According to r²SCAN on r²SCAN+rVV10 geometries, a C atom (in C2F3O2; bonded to 2 O and C) of the adsorbed product of the step OH* + CF3COOH → O2CCF3* + H2O on hydroxylated anatase TiO₂(001) surface (4.7 terminal OH/nm²) (surface concentration Γ = 0.78 nm⁻²) (remark: the real surface's full reconstruction is left out; the product may have lower forms; less sure, as electrons probably drifted into a level that the hole pulls down) has a C Bader charge (core-hole state, incl. hole charge) of 0.61 e and a change in adsorbate Bader electron population from the ground state to the core-hole state (overestimates electron transfer) of 0.26.

According to r²SCAN, an O atom (bonded to 1 In, 1 Ga and 1 Zn at 1.77 to 2.18 Å) in amorphous 5:1:3 indium-gallium-zinc oxide (sample 1, generated by quenching, no defect introduced) (remark: such values missed their lab check; a learned potential made the glass) has a ¹⁷O quadrupolar coupling constant C_Q of 4.22 MHz and an EFG asymmetry parameter η of 0.67.

According to transition-state theory on r²SCAN+rVV10, the reaction SiHCl3 → SiHCl2* + Cl* on amorphous Al2O3 with 7.2 OH per nm² (1.11 nm² cell, gas at 10 Pa) (remark: this method missed its lab check on sticking probabilities; a product has no bond to the surface, and might desorb; includes a surface proton's move; one patch of a glass that a learned potential made; other bonds change too; the product can fall back, so it assumes a further step that takes 1 s; the slab has a lower form; with estimated vibrations) has a log10 of net reaction events per site per second at 150 °C, disregarding competing reactions of -0.6, a log10 of net reaction events per site per second at 250 °C, disregarding competing reactions of -3.1, a log10 of net reaction events per site per second at 350 °C, disregarding competing reactions of -4.8 and a log10 of net reaction events per site per second at 450 °C, disregarding competing reactions of -6.0.

At the HSE06 on r²SCAN geometries (VASP) level, thallium replacing silicon at the intrinsic stacking fault on the (111) plane in Si (space group Fd-3m) (in the q = -1 charge state) (remark: not checked against measurements) shows a segregation energy at the site closest to the fault plane (negative = bound) of -0.113 eV.